Computed values

r2SCAN with HSE06 band edges run on Sn7GeO16 (Immm), Sb on Sn's site, site 2a at 0 0 0, in the growth that favours it most (remark: further charges may be stable) finished: formation energy with Fermi level in mid gap = -1.36 eV
r2SCAN+SOC run on Zn2CuSr2P3 (P63/mmc), electron carriers (remark: The undoped crystal's own electrons and holes change the coefficient by 10 μV/K or more up to 10¹⁹ per cm³ at 600 K and up to 10²⁰ at 900 K, and the second set's often at heavier doping and lower temperature too. Those values, of which some even have their sign reversed, hang on the gap, and on giving electrons and holes the same relaxation time. r2SCAN usually makes a gap too narrow. HSE06 gives these bands a gap of 0.81 eV) finished: highest power factor over relaxation time (300 K) = 20 ×10¹⁰ W/(m K² s), highest power factor over relaxation time (600 K) = 55 ×10¹⁰ W/(m K² s), highest power factor over relaxation time (900 K) = 89 ×10¹⁰ W/(m K² s)
DFT (r2SCAN) run on CoVSi (Pnma) finished: energy of formation = -0.55 eV per atom
r2SCAN+SOC run on Zn3CdO4 (P3m1) (remark: The undoped crystal's own electrons and holes change the coefficient by 10 μV/K or more up to 10¹⁸ per cm³ at 600 K and up to 10¹⁹ at 900 K, and the second set's often at heavier doping and lower temperature too. Those values, of which some even have their sign reversed, hang on the gap, and on giving electrons and holes the same relaxation time. r2SCAN usually makes a gap too narrow. HSE06 gives these bands a gap of 1.70 eV) finished: undoped conductivity over relaxation time (300 K) = 3.7e-05 ×10¹⁸ per Ω m s
r2SCAN+U+rVV10 shifted to the HSE06 gap run on MoN2F4 (P-1) finished: onset of direct absorption at 10 per μm = 5.34 eV
DFT (r2SCAN) run on Ga3Ir4HfY2 (P-4m2) finished: field gradient's asymmetry (Y) = 0.12, field gradient Vzz (Hf) = 5.31 ×10²¹ V/m², quadrupole coupling size (Hf) = 433 MHz, highest NQR line (Hf) = 92.7 MHz
r2SCAN+SOC run on SnNb2O6 (C2/c) finished: undoped carriers of each sign (900 K) = 3.3e+15 per cm³
r2SCAN+SOC run on PtPd8Fe2 (C2/m) finished: magnetic anisotropy constant = 0.33 MJ/m³, magnetic anisotropy energy = 0.17 meV per magnetic atom, magnetic anisotropy field = 1.2 T, magnetic hardness parameter = 0.91, bound on the energy product = 99 kJ/m³
r2SCAN+SOC run on PtCo3Mn4 (Pmmm) finished: magnetic anisotropy constant = 0.057 MJ/m³, magnetic anisotropy energy = 0.0050 meV per magnetic atom
r2SCAN with HSE06 band edges run on Ca2HfZrO6 (P21/c), Nb on Zr's site (remark: further charges may be stable) finished: transition level above valence band (+1/0) = 4.54 eV, transition level below conduction band (+1/0) = 1.31 eV, transition level above valence band (0/-1) = 4.99 eV, transition level below conduction band (0/-1) = 0.87 eV, transition level above valence band (-1/-2) = 5.56 eV, transition level below conduction band (-1/-2) = 0.30 eV
DFT (r2SCAN) run on IrNa3Cl6 (P21/c) finished: field gradient Vzz (Ir) = -1.21 ×10²¹ V/m², field gradient's asymmetry (Ir) = 0.63, quadrupole coupling size (Ir) = 23.8 MHz, highest NQR line (Ir) = 12.7 MHz
r2SCAN+SOC run on Pt3Rh3Cr2 (Pmmm) finished: magnetic anisotropy constant = 0.48 MJ/m³, magnetic anisotropy energy = 0.17 meV per magnetic atom